Calculated properties

## rearranged form of amorphous HfO2 with F, then modified (O replaced by 2 F: 2.5 per nm²), recoil ejection of HfF4 from the surface, kick along the outward normal to the group HfF4 as a whole with ligands that it shared with its neighbours, which has 1 Hf-F, 1 Hf-O and 3 F-Hf bonds to the surface and whose Hf lies 1.86 Å below the highest atom, 1.19 nm² cell at 0 K, one trajectory after a recoil of 9.157 eV
r2SCAN molecular dynamics results
remark: may be off, as the trajectory didn't conserve energy well; a learned potential made the glass
force pulling the HfF₄ fragment back toward the surface at 20.04 fs: 5.22 eV/Å
force pulling the HfF₄ fragment back toward the surface at 44.04 fs: 4.93 eV/Å
force pulling the HfF₄ fragment back toward the surface at 74.04 fs: 3.21 eV/Å
force pulling the HfF₄ fragment back toward the surface at 116.04 fs: 1.42 eV/Å
force pulling the HfF₄ fragment back toward the surface at 167.04 fs: 0.47 eV/Å
force pulling the HfF₄ fragment back toward the surface at 224.04 fs: 0.33 eV/Å